compound  system  theory  remark  shortest Hf–O bond length [Å]  longest Hf-O bond distance [Å]  r(Hf-H) [Å]
hydroxylated monoclinic HfO2(-111), with 2.3 terminal OH and 2.3 bridging OH per nm²  surface Hf atom (bonded to 6 O and H; 1.6 Å below the adsorbate-free surface's top heavy atom) beside reacted SiH3Cl (split into SiH3 (on Hf and O) and Cl (on Hf)), coverage 0.76 per nm²  r2SCAN+rVV10  other products may be lower  1.99  2.34  2.10